First-principles data

Ni2PdS4 [Cmmm]
functional: DFT (r2SCAN)
remark: doubtful: two programs disagree under PBEsol
formation energy per atom: -0.28 eV atom⁻¹

MoGe [Pm-3m]
functional: DFT-PBEsol
formation energy per atom: 0.06 eV atom⁻¹